According to r2SCAN+rVV10, P2RbRu2 (I4/mmm, No. 139) has an E_form of -0.71 eV atom⁻¹.